Calculations on a single Cr adatom at a type-A step edge (square microfacet) of Rh(111) with PBEsol (remark: the same calculation in r2SCAN+rVV10 missed its lab check on metal adatoms) yield an adsorption energy of the adatom attached to the step from the lower terrace, free-atom reference (negative = bound) of -4.661 eV. Calculations on P21/c ZrO2 co-doped with 6.25% Sc on the cation sublattice and 3.12% Cl on the anion sublattice (stress-free, one quasi-random Zr30Sc2O62Cl2 cell) with r2SCAN+rVV10 yield a Cl effective coordination number of 3.4 and an average length of bonds to Cl of 2.545 angstrom. With HSE06, we obtain for a Ga-on-Si substitution (GaSi) in 4H-carborundum (on the hexagonal site of Si, net spin 1 μB at charge 0 and 0 μB at charge -1) (remark: from an extrapolated curve; such barriers missed their lab check, and real ones can be far lower) an E_b (Marcus), hole capture, q = -1 of 0.00 eV. With rev-vdW-DF2, we obtain for TaI5 adsorbed on Si-terminated TaSi2(10-12) precovered with 11.8 Si per nm² (1.53 nm² cell) (remark: an adsorbed state may be short-lived) a net adsorbate charge (Bader partitioning of the electron density) of -0.42 e, a Δφ on adsorption of 0.13 eV and a highest-frequency harmonic mode of the adsorbate of 162 cm⁻¹. With r2SCAN molecular dynamics, we obtain for one impact of a neutral 15 eV Ar atom on initially bare Cu(111) after adding 9.1 Cl per nm² (incident along the normal, on a line that passes 0.84 Å from Cl 1.6 Å above the top and 0.17 Å from Cu 0.4 Å below the top, slab at 0 K) (remark: not checked against measurements; the total energy wasn't well conserved; one trajectory, not a mean) a final kinetic energy of the scattered Ar atom of 1.39 eV and a ratio of outgoing to incoming kinetic energy for scattered argon of 9.3 %. With r2SCAN+rVV10//rev-vdW-DF2, we obtain for H2O adsorbed on Ru(0001) precovered with 3.1 Me-amd per nm² (1.59 nm² cell, Me-amd: N,N'-dimethylacetamidinate) (remark: the same calculation in rev-vdW-DF2 missed its lab check on clean surfaces) a chemisorption or physisorption energy (negative if bound) of -0.56 eV. With LDA + Kubo-Greenwood on PBEsol geometries, we obtain for randomly distributed substitutional Ir on Mo sites in molybdenum (Mo) in Im-3m (12.0 per 100 lattice sites, atoms at rest, averaged over directions) an electrical resistivity in the T → 0 limit of 39.2 micro-ohm cm and a ratio of residual resistivity ρ_0 to defect content of 3.3 μΩ cm per % of sites. Calculations on solid Yb(C12H26N5)(C5H5)2 (C12H26N5 has SMILES CC(C)N=C(N=C(N(C)C)N(C)C)[N-]C(C)C) (molecular crystal, space group P-1, 2 formula units per primitive cell) with r2SCAN+rVV10//rev-vdW-DF2 (remark: the same calculation in rev-vdW-DF2 missed its lab check on differences between like compounds) yield an electronic energy change on sublimation (no vibrational terms) of 154.5 kJ mol⁻¹ and a latent heat of sublimation at 298 K, estimated by subtracting 2RT from the static energy of 149.5 kJ mol⁻¹.